DFT-PBEsol gives a (010) slab of ZrVSe4 [Pc] (film thickness 6.3 Å) a density of states within about 0.2 eV of the Fermi level of 0.520 states/eV per atom, a spin polarisation near the Fermi level of 99.56 % and a largest spin moment on one atom of 0.934 μB.
DFT-PBE predicts that a (11-20) slab of Ga3Al2PAs4 [R3m] (film thickness 6.0 Å) has an electron affinity of 4.8 eV.
DFT-PBEsol gives the (100) surface of PtCu3 [P2/m] (12.6 Å film) a density of states within about 0.2 eV of the Fermi level of 0.419 states/eV per atom.
PBE0@PBE predicts that SbBr3 [C2/m] has a theoretical widest gap near the Fermi level of 3.671 eV and a theoretical gap between filled and empty levels of 3.671 eV.
DFT-PBE predicts that a (10-10) slab of LiCl [P63mc] (film thickness 10.2 Å) has an ionization potential of 7.5 eV.
DFT-PBE gives RhPt [P4/mmm] a density of states within about 0.2 eV of the Fermi level of 1.718 states/eV per atom.
PET-MAD-S 1.6 (machine-learned potential) predicts that the (110) surface of InBi [F-43m] (9.7 Å film) has a surface energy of 0.4 J/m².
HSE06@PBE predicts that a sheet of In2SeS [Cm] (3 layers) has an ionization potential of 6.0 eV.
DFT-PBEsol predicts that rock-salt TiC [Fm-3m] has a density of 5.021 g/cm³, a mean distance to the nearest neighbour of 2.147 Å and a mean distance from Ti to its 6 nearest neighbours of 2.147 Å. When it is measured, the density is 4.93 g/cm³ (face-centred cubic, 298 K).
DFT-PBEsol predicts that GeSn4 [C2/m] has a lattice constant a of 7.800 Å, a lattice constant b of 4.512 Å and a lattice constant c of 18.61 Å.
DFT-PBE gives Cs4Ag2SbBi [Amm2] a mean electron mass of 0.21 electron masses.
PET-MAD-S 1.6 (machine-learned potential) predicts that RbKBa6 [P-6m2] has an energy of formation of 0.1 eV per atom.
SevenNet-l3i5 (machine-learned potential) gives the V_Fe[0] defect (next to 8 Fe) in Fe7Co [Im-3m] (Fe-rich environment, 32 atoms per supercell) a defect formation energy of 1.6 eV.
DFT-PBE predicts that a (110) slab of bcc Li (film thickness 14.6 Å) has a density of states within about 0.2 eV of the Fermi level of 0.507 states/eV per atom.
DFT-PBEsol gives a (100) slab of Ge5Sn [I-4m2] (4.1 Å thick hydrogen-passivated film) an electron affinity of 3.4 eV.
PBE+D3(BJ) gives a two-dimensional structure of InGaSe2 [P3m1] (1L) (remark: doubtful) an ionization potential of 5.8 eV.
DFT-PBE predicts that CsSn2Cl5 [I4/mcm] has an energy of formation of -1.3 eV per atom.
PET-OMat-S (machine-learned potential) predicts that Ge3C [R3m] has a shear modulus (Hill average) of 46.71 GPa, a Young's modulus (Hill average) of 117.7 GPa, an elastic constant C11 of 131.5 GPa, an elastic constant C12 of 44.20 GPa, an elastic constant C13 of 53.25 GPa and an elastic constant C33 of 181.4 GPa.
DFT-PBE gives NaAg2SbS4 [I-42m] a lattice constant a of 6.231 Å and a lattice constant c of 10.72 Å.
PET-OMAD-S (machine-learned potential) predicts that Y6GaBCPb [P4mm] has a volume of 23 Å³ per atom.
PET-OMAD-S (machine-learned potential) gives InAlSb2 [I-42d] a bulk modulus of 47 GPa.
r2SCAN+rVV10 predicts that ZrTiN2 [P4/mmm] has a density of states within about 0.4 eV of the Fermi level of 0.418 states/eV per atom.
DFT (LDA) predicts that a (001) slab of cubic ZrOS (film thickness 5.7 Å) (remark: doubtful: it includes the strain energy of another functional's geometry) has a surface energy of 1.4 J/m².
DFT-PBEsol gives Sn2Pb2P2BrCl [P2/m] a volume of 27 Å³ per atom.
MACE-MPA-0 (machine-learned potential) gives the Ge_Si[0] defect (site 2 of 3) in Ge5Si3 [P3m1] (Ge-rich environment, 32 atoms per supercell) a defect formation energy of 0.1 eV.
DFT-PBE gives a (001) slab of alpha-WSi2 (film thickness 11.8 Å) a density of states within about 0.2 eV of the Fermi level of 0.513 states/eV per atom.
DFT-PBEsol predicts that Sc4AlInN6 [C2/m] has a hole mass (harmonic mean over directions) of 0.493 m_e, a shear modulus (Hill average) of 142.4 GPa, a Young's modulus (Hill average) of 348.7 GPa, a highest zone-centre vibration of the computed cell of 639.9 cm⁻¹, an energy of mixing from Sc2AlN3 and Sc2InN3 in the Immm structure of 7.761 meV/atom and a Poisson's ratio (Hill average) of 0.224.
DFT-PBEsol gives a thin film exposing the (001) face of Co2Pd (approximately 12 Å thick, {110} in cubic notation, with manganese replacing the outermost cobalt) a net moment of 1.8 μB per atom.
DFT-PBE predicts that the (110) surface of rock-salt ZrN [Fm-3m] (9.7 Å film) has a density of states within about 0.2 eV of the Fermi level of 0.374 states/eV per atom.
PBE+D3(BJ) gives the As_Se defect in a sheet of SiSSe (1/12 substitution) (remark: doubtful: it includes the strain energy of another functional's geometry) a substitution energy of 1.8 eV.
DFT (LDA) gives a (10-10) slab of VTaC2 [R-3m] (film thickness 5.3 Å) a work function of 4.6 eV.
DFT (LDA) gives the Sc_Hf defect (next to 4 Al, 6 Hf and 2 Zr) in Hf2ZrAl [Pmm2] (1/16 substitution) a density of states within about 0.4 eV of the Fermi level of 0.935 states/eV per atom.